Simulation summary

W2Si (space group Fddd) by r2SCAN → G 162 GPa, elastic modulus 412 GPa
Tl2NiGeO5 (space group P1) by r2SCAN+U → density ρ 7.81 g/cm3, E_hull (compound itself excluded from the hull) 84 meV per atom